DFT results

r²SCAN+rVV10 predicts that RbHoS₂(101̄4) on InBO₃(101̄1) has a W_sep of 0.929 J/m^2, a minimum distance across the interface d_min of 2.29 Å and a potential step due to the interface dipole of -0.701 eV.